Simulation summary

Formula  Symmetry  Theory  Result
BaCmCl5  C2/c  r2SCAN+rVV10  volume 26.0 Å³ per atom
PtBa₆As₂N  P2₁/c, No. 14  r2SCAN+rVV10  mean Bader charge (Ba) 1.21 e; mean Bader charge (Pt) -1.65 e; mean Bader charge (As) -1.87 e; mean Bader charge (N) -1.84 e